compound & symmetry & method & mixing energy relative to NbP$_2$ and TaP$_2$ in the C2/m structure [meV/atom] \\
\hline
Nb$_3$P$_8$Ta & No. 1 & r²SCAN & -0.398 \\